## low-density a-InGaZnO₄ (ρ = 5.53 g/cm³), Ga atom (neighbours O at 1.86, 1.94, 2.02 and 2.07 Å; H at 1.61 Å; nearest metal Ga at 2.76 Å; 1.61 Å from the defect) at interstitial H (charge -1; as H on metal; nearest metals Ga at 1.6 Å, Zn at 1.7 Å, Ga at 3.1 Å, Ga at 3.1 Å and Ga at 3.1 Å)
r2SCAN meta-GGA results
remark: such values missed their lab check; a learned potential made the glass; usually not the lowest form at this charge
⁷¹Ga C_Q: -17.4 MHz
asymmetry parameter of the nuclear quadrupole interaction: 0.69